Calculated properties

[hybrid DFT (HSE06)] SiO2 on biaxially strained Si0.75Ge0.25(001) (in-plane lattice constant of Si), Si dangling bond (backed by two Si and one Ge, a centre of the Pb family) with added F near the interface, located in Si0.75Ge0.25, interface 1 at a distance of 0.9 Å (remark: one site in one model; the site was built around H, so may be tight; a lower structure may be missing; not checked against measurements): passivation reaction energy relative to F2 molecules, with the Fermi level at Si0.75Ge0.25 midgap (negative if exothermic) = -4.84 eV, passivation ΔE (exothermic negative) for reaction with HF giving off 1/2 H2, Fermi level at gap center of Si0.75Ge0.25 = -1.94 eV
[DFT (PBEsol)] Ir(111) with 0.25 ML of O in fcc hollows, (2×2), band of the bend of CH bonded to two C and Ir (the 6th highest in wavenumber of 6 such; 3 modes per cell) at the reacting site after the step RuCp2 → Ru(C5H5)* + C5H5*, supercell cross-section 1.0 nm² (remark: not checked against measurements; the product may have lower forms): infrared band strength per cell for out-of-plane polarisation = 5.9 km/mol
[DFT (r2SCAN)] Si-I, substitutional Se neighboring substitutional Te, μ_tot(q = +2) = 0 μB, μ_tot(q = +1) = 1 μB: mass-weighted displacement ΔQ between charge states +2 and +1 = 0.94 amu^½ Å, ΔR_max between charge states +2 and +1 = 0.09 Å
[CCSD(T)//ωB97X-D3(BJ)] gas-phase dissociative electron attachment e⁻ + Al(iPr)3 → Al(iPr)2⁻ + iPr (remark: not checked against measurements): thermochemical threshold at 0 K = 1.90 eV